According to r2SCAN+rVV10, potassium tetrabromopalladate (K$_2$PdBr$_4$) (space group #123) has a bulk modulus B$_0$ of 15 GPa.